ordered ZrSe$_{0.5}$S$_{1.5}$ in No. 12, temperature: 300 K / r2SCAN+rVV10 / single-grain lattice thermal conductivity κ$_{l}$ (a axis, 100 nm grain) 2.7 W m-1 K-1 / lattice thermal conductivity along the b axis within a single 100 nm grain 6.3 W m-1 K-1 / single-grain lattice thermal conductivity κ$_{l}$ (c axis, 100 nm grain) 5.2 W m-1 K-1
francisite-type ErCu3O2(SeO3)2Cl, at 300 K / DFT-r2SCAN / single-grain lattice thermal conductivity κ$_{l}$ (a axis, 100 nm grain) 1.4 W m-1 K-1 / lattice thermal conductivity along the b axis within a single 100 nm grain 1.5 W m-1 K-1 / single-grain lattice thermal conductivity κ$_{l}$ (c axis, 100 nm grain) 0.95 W m-1 K-1
ordered W$_{0.5}$Mo$_{0.5}$S$_{2}$ in No. 164, temperature: 300 K / r2SCAN+rVV10 / single-grain lattice thermal conductivity κ$_{l}$ (a axis, 100 nm grain) 44 W m-1 K-1 / lattice thermal conductivity along the b axis within a single 100 nm grain 44 W m-1 K-1 / single-grain lattice thermal conductivity κ$_{l}$ (c axis, 100 nm grain) 0.42 W m-1 K-1
Ba$_{2}$GaO$_{5}$Sc in No. 74, temperature: 600 K / DFT-r2SCAN / single-grain lattice thermal conductivity κ$_{l}$ (a axis, 100 nm grain) 1.9 W m-1 K-1 / lattice thermal conductivity along the b axis within a single 100 nm grain 1.4 W m-1 K-1 / single-grain lattice thermal conductivity κ$_{l}$ (c axis, 100 nm grain) 1.5 W m-1 K-1
CaPSbSrZn in No. 36, temperature: 300 K / r2SCAN+rVV10 / single-grain lattice thermal conductivity κ$_{l}$ (a axis, 100 nm grain) 2.0 W m-1 K-1 / lattice thermal conductivity along the b axis within a single 100 nm grain 0.78 W m-1 K-1 / single-grain lattice thermal conductivity κ$_{l}$ (c axis, 100 nm grain) 1.1 W m-1 K-1
BaHf$_{2}$Mg$_{2}$O$_{7}$ in No. 139, temperature: 300 K / DFT-r2SCAN / single-grain lattice thermal conductivity κ$_{l}$ (a axis, 100 nm grain) 4.0 W m-1 K-1 / lattice thermal conductivity along the b axis within a single 100 nm grain 4.0 W m-1 K-1 / single-grain lattice thermal conductivity κ$_{l}$ (c axis, 100 nm grain) 1.4 W m-1 K-1
InO$_{6}$RuSr$_{2}$ in No. 14, temperature: 300 K / DFT-r2SCAN / single-grain lattice thermal conductivity κ$_{l}$ (a axis, 100 nm grain) 2.7 W m-1 K-1 / lattice thermal conductivity along the b axis within a single 100 nm grain 2.6 W m-1 K-1 / single-grain lattice thermal conductivity κ$_{l}$ (c axis, 100 nm grain) 2.7 W m-1 K-1
Ba$_{3}$BiNaO$_{6}$ in No. 167, temperature: 600 K / DFT-r2SCAN / single-grain lattice thermal conductivity κ$_{l}$ (a axis, 100 nm grain) 1.4 W m-1 K-1 / lattice thermal conductivity along the b axis within a single 100 nm grain 1.4 W m-1 K-1 / single-grain lattice thermal conductivity κ$_{l}$ (c axis, 100 nm grain) 1.5 W m-1 K-1
AsO$_{5}$Sb in No. 15, temperature: 600 K / DFT-r2SCAN / single-grain lattice thermal conductivity κ$_{l}$ (a axis, 100 nm grain) 2.9 W m-1 K-1 / lattice thermal conductivity along the b axis within a single 100 nm grain 2.6 W m-1 K-1 / single-grain lattice thermal conductivity κ$_{l}$ (c axis, 100 nm grain) 4.0 W m-1 K-1
Ag$_{3}$CuF$_{8}$ in No. 166, temperature: 300 K / DFT-r2SCAN (remark: metallic, and in good metals electrons carry most of the heat; the lattice part leaves out scattering by electrons, so may be too high) / single-grain lattice thermal conductivity κ$_{l}$ (a axis, 100 nm grain) 2.0 W m-1 K-1 / lattice thermal conductivity along the b axis within a single 100 nm grain 2.0 W m-1 K-1 / single-grain lattice thermal conductivity κ$_{l}$ (c axis, 100 nm grain) 2.7 W m-1 K-1
calcite-type CNiO$_{3}$, temperature: 600 K / r2SCAN+U / single-grain lattice thermal conductivity κ$_{l}$ (a axis, 100 nm grain) 5.8 W m-1 K-1 / lattice thermal conductivity along the b axis within a single 100 nm grain 5.8 W m-1 K-1 / single-grain lattice thermal conductivity κ$_{l}$ (c axis, 100 nm grain) 5.3 W m-1 K-1
CaO$_{6}$TeTi in No. 149, temperature: 600 K / DFT-r2SCAN / single-grain lattice thermal conductivity κ$_{l}$ (a axis, 100 nm grain) 3.4 W m-1 K-1 / lattice thermal conductivity along the b axis within a single 100 nm grain 3.4 W m-1 K-1 / single-grain lattice thermal conductivity κ$_{l}$ (c axis, 100 nm grain) 1.9 W m-1 K-1
Al$_{2}$As$_{2}$Ca in No. 166, temperature: 300 K / DFT-r2SCAN / single-grain lattice thermal conductivity κ$_{l}$ (a axis, 100 nm grain) 9.7 W m-1 K-1 / lattice thermal conductivity along the b axis within a single 100 nm grain 9.7 W m-1 K-1 / single-grain lattice thermal conductivity κ$_{l}$ (c axis, 100 nm grain) 7.3 W m-1 K-1
Ba$_{3}$KNbO$_{6}$ in No. 167, temperature: 300 K / DFT-r2SCAN / single-grain lattice thermal conductivity κ$_{l}$ (a axis, 100 nm grain) 1.9 W m-1 K-1 / lattice thermal conductivity along the b axis within a single 100 nm grain 1.9 W m-1 K-1 / single-grain lattice thermal conductivity κ$_{l}$ (c axis, 100 nm grain) 2.2 W m-1 K-1
MgMoO$_{4}$ in No. 63, temperature: 600 K / DFT-r2SCAN / single-grain lattice thermal conductivity κ$_{l}$ (a axis, 100 nm grain) 4.0 W m-1 K-1 / lattice thermal conductivity along the b axis within a single 100 nm grain 3.0 W m-1 K-1 / single-grain lattice thermal conductivity κ$_{l}$ (c axis, 100 nm grain) 3.0 W m-1 K-1
BiO$_{6}$SbSn in No. 163, temperature: 600 K / DFT-r2SCAN / single-grain lattice thermal conductivity κ$_{l}$ (a axis, 100 nm grain) 2.8 W m-1 K-1 / lattice thermal conductivity along the b axis within a single 100 nm grain 2.8 W m-1 K-1 / single-grain lattice thermal conductivity κ$_{l}$ (c axis, 100 nm grain) 2.3 W m-1 K-1